Compound  Space group  Theory  Calculated energy band gap [eV]
trigonal BaMg2Sb2  P-3m1, trigonal  HSE06  1.37
hexagonal Sc4N3S  P63/mmc, hexagonal  r2SCAN  0.00
rhombohedral Cs2I5Br  R3m, rhombohedral  G0W0 with spin-orbit coupling  3.28
NaAlTe2  Pna21  DD-RSH-CAM with spin-orbit coupling  3.24
orthorhombic TlBi3O4I2  Amm2, orthorhombic  r2SCAN  1.95
orthorhombic LiBaYTe3  Cmcm, orthorhombic  r2SCAN  1.31
tetragonal LiZnVS4  I-4, tetragonal  r2SCAN+rVV10  0.94
rhombohedral KPd3ZnS2  R-3m, rhombohedral  PBE  0.00